We ran PBEsol on orthorhombic Fe3SiC [Cmcm] and found that its bulk elastic modulus is 247 GPa.